First-principles data

1. clean InP(110) slab, surface In atom (bonded to 3 P, and to 2 F of the adsorbate; 2.4 Å below the adsorbate-free surface's top heavy atom) beside reacted ClF3 (split into Cl (on In and P), 2 × F (on In) and F (on P)), coverage 0.68 per nm²: PBEsol ΔSCF on r²SCAN+rVV10 geometries (remark: its lab check passed, but had no case like this; other products may be lower) In 3d5/2 binding energy shift relative to the substrate peak 0.14 eV
2. In2O3(111) (bixbyite, clean surface), surface In atom (bonded to 5 O, and to N of the adsorbate; 1.2 Å below the adsorbate-free surface's top heavy atom) beside intact adsorbed pyridine, coverage 0.56 per nm²: r²SCAN ΔSCF on r²SCAN+rVV10 geometries In 3d5/2 binding energy shift relative to the substrate peak 0.22 eV, initial-state contribution to the In 3d5/2 core-level shift relative to the substrate peak 0.16 eV, ΔBE_final(In 3d5/2) vs. substrate peak 0.06 eV